First-principles data

Mo2SBr2 (Cmcm, #63), neutral Mo self-interstitial (Mo_i), 30 atoms/cell; HSE06@PBE; computed widest gap near the Fermi level: 1.232 eV; computed gap between filled and empty levels: 1.232 eV; vs experimental value: Mo2SBr2 (Cmcm): band gap 1.64 eV (single crystal, 298 K, cleaved surface, p-type, scanning tunneling spectroscopy)
BAl3N4 (P-43m), Co substituting for B, 1 in 4; HSEsol (remark: doubtful); computed widest gap near the Fermi level: 1.369 eV; net spin moment of the cell: 4 μB